DFT results

We ran DFT (r2SCAN) on an O atom (bonded to 1 In, 1 Ga and 2 Zn; 2.80 Å from the defect) at an O vacancy (charge 0; the missing O was bonded to 2 In and 1 Zn; nearest metals In at 1.6 Å, In at 1.9 Å, Zn at 3.4 Å, Zn at 3.4 Å and Zn at 3.5 Å) in low-density a-InGaZnO4 model with ρ = 5.53 g·cm⁻³ (remark: not checked against measurements; a learned potential made the glass; with the core hole its sign may differ) and found that its initial-state O 1s core-level shift (CLS) from the mean O binding energy in the defect-free film is 0.51 eV and its O 1s BE shift (initial state only, same atom, defective minus pristine) is 0.43 eV.
When an O atom (bonded to 4 In; 3.58 Å from the defect) at an O vacancy holding one H (charge -1; as H on metal; the missing O was bonded to 4 In; nearest metals In at 1.9 Å, In at 2.1 Å, In at 2.3 Å, In at 2.6 Å and Zn at 3.1 Å) in amorphous In-Zn oxide (In:Zn = 1:1) is calculated with DFT (r2SCAN) (remark: not checked against measurements; a learned potential made the glass; it may ionize in a larger cell; metals trap two of the electrons, and in HSE06 such forms are almost never as stable as charge +1; without the cell's charged background, about 0.2 eV higher per unit of positive charge; with the core hole its sign may differ), the initial-state O 1s core-level shift (CLS) from the mean O binding energy in the defect-free film is -0.23 eV and the O 1s BE shift (initial state only, same atom, defective minus pristine) is 0.03 eV.
When an O atom (bonded to 1 In and 3 Zn; 3.02 Å from the defect) at interstitial H (charge -1; as H on metal; nearest metals Zn at 1.6 Å, In at 2.0 Å, Zn at 2.8 Å, Zn at 3.5 Å and Zn at 3.6 Å) in amorphous oxide with a metal composition of In:Ga:Zn = 2:1:2 is calculated with DFT (r2SCAN) (remark: not checked against measurements; a learned potential made the glass; usually not the lowest form at this charge; without the cell's charged background, about 0.2 eV higher per unit of positive charge; with the core hole its sign may differ), the initial-state O 1s core-level shift (CLS) from the mean O binding energy in the defect-free film is -0.20 eV and the O 1s BE shift (initial state only, same atom, defective minus pristine) is 0.09 eV.
When an O atom (bonded to 3 In and 1 Ga; 3.47 Å from the defect) at interstitial H (charge -1; as H on metal; nearest metals In at 1.8 Å, In at 2.1 Å, In at 2.9 Å, In at 2.9 Å and In at 3.2 Å) in amorphous oxide with a metal composition of In:Ga:Zn = 10:1:1 is calculated with DFT (r2SCAN) (remark: not checked against measurements; a learned potential made the glass; usually not the lowest form at this charge; without the cell's charged background, about 0.2 eV higher per unit of positive charge; with the core hole its sign may differ), the initial-state O 1s core-level shift (CLS) from the mean O binding energy in the defect-free film is 0.34 eV and the O 1s BE shift (initial state only, same atom, defective minus pristine) is 0.32 eV.
When an O atom (bonded to 2 In and 1 Ga; 2.68 Å from the defect) at an O vacancy (charge 0; the missing O was bonded to 1 In, 1 Ga and 2 Zn; nearest metals In at 1.5 Å, Ga at 1.8 Å, Zn at 1.8 Å, Zn at 2.8 Å and Ga at 3.7 Å) in amorphous oxide with a metal composition of In:Ga:Zn = 2:1:1 is calculated with DFT (r2SCAN) (remark: not checked against measurements; a learned potential made the glass; with the core hole its sign may differ), the initial-state O 1s core-level shift (CLS) from the mean O binding energy in the defect-free film is -0.39 eV and the O 1s BE shift (initial state only, same atom, defective minus pristine) is 0.03 eV.
We ran DFT (r2SCAN) on an O atom (bonded to 1 In and 2 Ga; 2.70 Å from the defect) at an O vacancy holding two H (charge +2; as one H on metal and a hydroxyl; the missing O was bonded to 1 In, 2 Ga and 1 Zn; nearest metals Zn at 1.8 Å, In at 2.0 Å, Ga at 2.4 Å, Ga at 2.8 Å and Ga at 3.2 Å) in amorphous oxide with a metal composition of In:Ga:Zn = 1:2:1 (remark: not checked against measurements; a learned potential made the glass; includes a lasting rearrangement of the glass; without the cell's charged background, about 0.2 eV higher per unit of positive charge; with the core hole its sign may differ) and found that its initial-state O 1s core-level shift (CLS) from the mean O binding energy in the defect-free film is 0.17 eV and its O 1s BE shift (initial state only, same atom, defective minus pristine) is -0.01 eV.
When an O atom (bonded to 3 In and 1 Ga; 3.11 Å from the defect) at interstitial H (charge -1; as H on metal; nearest metals In at 1.9 Å, In at 2.2 Å, In at 2.5 Å, In at 2.6 Å and Zn at 3.2 Å) in amorphous In-Ga-Zn oxide (In:Ga:Zn = 4:1:1) is calculated with DFT (r2SCAN) (remark: not checked against measurements; a learned potential made the glass; usually not the lowest form at this charge; includes a lasting rearrangement of the glass; without the cell's charged background, about 0.2 eV higher per unit of positive charge; with the core hole its sign may differ), the initial-state O 1s core-level shift (CLS) from the mean O binding energy in the defect-free film is 0.21 eV and the O 1s BE shift (initial state only, same atom, defective minus pristine) is 0.16 eV.
We ran DFT (r2SCAN) on an O atom (bonded to 2 In and 2 Zn; 3.07 Å from the defect) at an O vacancy holding one H (charge -1; as H on metal; the missing O was bonded to 2 In and 2 Zn; nearest metals In at 1.6 Å, In at 1.9 Å, In at 2.5 Å, Zn at 2.5 Å and Zn at 2.8 Å) in amorphous oxide with a metal composition of In:Ga:Zn = 5:1:6 (remark: not checked against measurements; a learned potential made the glass; it may ionize in a larger cell; metals trap two of the electrons, and in HSE06 such forms are almost never as stable as charge +1; includes a lasting rearrangement of the glass; without the cell's charged background, about 0.2 eV higher per unit of positive charge; with the core hole its sign may differ) and found that its initial-state O 1s core-level shift (CLS) from the mean O binding energy in the defect-free film is 0.18 eV and its O 1s BE shift (initial state only, same atom, defective minus pristine) is 0.11 eV.
We ran DFT (r2SCAN) on an O atom (bonded to 3 Ga; 3.30 Å from the defect) at an O vacancy (charge 0; the missing O was bonded to 2 Ga; nearest metals Ga at 1.3 Å, Ga at 1.6 Å, Ga at 3.0 Å, Ga at 3.5 Å and Ga at 3.7 Å) in glassy Ga2O3 (remark: not checked against measurements; a learned potential made the glass; includes a lasting rearrangement of the glass; with the core hole its sign may differ) and found that its initial-state O 1s core-level shift (CLS) from the mean O binding energy in the defect-free film is -0.76 eV and its O 1s BE shift (initial state only, same atom, defective minus pristine) is -0.18 eV.
We ran DFT (r2SCAN) on an O atom (bonded to 2 Ga and 2 Zn; 2.45 Å from the defect) at interstitial H (charge -1; as a hydroxyl; nearest metals Ga at 2.4 Å, Zn at 2.5 Å, Zn at 2.5 Å, In at 2.5 Å and Zn at 2.6 Å) in amorphous oxide with a metal composition of In:Ga:Zn = 2:1:3 (remark: not checked against measurements; a learned potential made the glass; it may ionize in a larger cell; metals trap two of the electrons, and in HSE06 such forms are almost never as stable as charge +1; includes a lasting rearrangement of the glass; without the cell's charged background, about 0.2 eV higher per unit of positive charge; with the core hole its sign may differ) and found that its initial-state O 1s core-level shift (CLS) from the mean O binding energy in the defect-free film is 0.12 eV and its O 1s BE shift (initial state only, same atom, defective minus pristine) is -0.45 eV.
We ran DFT (r2SCAN) on an O atom (bonded to 1 In, 1 Ga and 2 Zn; 3.20 Å from the defect) at an O vacancy (charge 0; the missing O was bonded to 1 In, 1 Ga and 1 Zn; nearest metals Ga at 1.5 Å, In at 1.7 Å, Zn at 2.3 Å, In at 3.2 Å and Zn at 3.4 Å) in amorphous In-Ga-Zn oxide (In:Ga:Zn = 4:2:3) (remark: not checked against measurements; a learned potential made the glass; with the core hole its sign may differ) and found that its initial-state O 1s core-level shift (CLS) from the mean O binding energy in the defect-free film is 0.32 eV and its O 1s BE shift (initial state only, same atom, defective minus pristine) is -0.15 eV.
When an O atom (bonded to 3 Ga; 3.55 Å from the defect) at interstitial H (charge -1; as a hydroxyl; nearest metals Ga at 2.5 Å, Ga at 2.5 Å, Ga at 2.7 Å, Ga at 3.0 Å and Ga at 3.1 Å) in a-InGaO (In:Ga = 1:5) is calculated with DFT (r2SCAN) (remark: not checked against measurements; a learned potential made the glass; metals trap two of the electrons, and in HSE06 such forms are almost never as stable as charge +1; includes a lasting rearrangement of the glass; without the cell's charged background, about 0.2 eV higher per unit of positive charge; with the core hole its sign may differ), the initial-state O 1s core-level shift (CLS) from the mean O binding energy in the defect-free film is 1.04 eV and the O 1s BE shift (initial state only, same atom, defective minus pristine) is -0.09 eV.
We ran DFT (r2SCAN) on an O atom (bonded to 1 In and 3 Zn; 2.70 Å from the defect) at an O vacancy (charge 0; the missing O was bonded to 2 In and 2 Zn; nearest metals Zn at 1.6 Å, In at 2.0 Å, Zn at 2.2 Å, In at 2.6 Å and Zn at 2.7 Å) in amorphous In-Zn oxide (In:Zn = 1:3) (remark: not checked against measurements; a learned potential made the glass; it may ionize in a larger cell; with the core hole its sign may differ) and found that its initial-state O 1s core-level shift (CLS) from the mean O binding energy in the defect-free film is 0.32 eV and its O 1s BE shift (initial state only, same atom, defective minus pristine) is 0.19 eV.
We ran DFT (r2SCAN) on an O atom (bonded to 4 In; to 3 In without the defect; 2.91 Å from the defect) at interstitial H (charge -1; as H on metal; nearest metals In at 1.9 Å, In at 1.9 Å, Zn at 3.0 Å, Ga at 3.3 Å and In at 3.4 Å) in amorphous oxide with a metal composition of In:Ga:Zn = 2:2:1 (remark: not checked against measurements; a learned potential made the glass; usually not the lowest form at this charge; without the cell's charged background, about 0.2 eV higher per unit of positive charge; with the core hole its sign may differ) and found that its initial-state O 1s core-level shift (CLS) from the mean O binding energy in the defect-free film is -0.29 eV and its O 1s BE shift (initial state only, same atom, defective minus pristine) is -0.01 eV.
When an O atom (bonded to 1 In, 2 Ga and 1 Zn; to 1 In, 1 Ga and 1 Zn without the defect; 2.45 Å from the defect) at interstitial H (charge -1; as H on metal; nearest metals Zn at 1.8 Å, In at 1.9 Å, Ga at 2.7 Å, In at 3.2 Å and Ga at 3.2 Å) in amorphous oxide with a metal composition of In:Ga:Zn = 1:3:2 is calculated with DFT (r2SCAN) (remark: not checked against measurements; a learned potential made the glass; usually not the lowest form at this charge; without the cell's charged background, about 0.2 eV higher per unit of positive charge; with the core hole its sign may differ), the initial-state O 1s core-level shift (CLS) from the mean O binding energy in the defect-free film is -0.41 eV and the O 1s BE shift (initial state only, same atom, defective minus pristine) is 0.08 eV.
When an O atom (bonded to 1 In and 2 Ga; 2.82 Å from the defect) at an O vacancy holding two H (charge 0; as two H on metals; the missing O was bonded to 2 In, 1 Ga and 1 Zn; nearest metals In at 2.1 Å, In at 2.1 Å, Ga at 2.3 Å, Zn at 2.8 Å and Ga at 3.3 Å) in amorphous oxide with a metal composition of In:Ga:Zn = 3:1:2 is calculated with DFT (r2SCAN) (remark: not checked against measurements; a learned potential made the glass; includes a lasting rearrangement of the glass; with the core hole its sign may differ), the initial-state O 1s core-level shift (CLS) from the mean O binding energy in the defect-free film is 0.23 eV and the O 1s BE shift (initial state only, same atom, defective minus pristine) is 0.18 eV.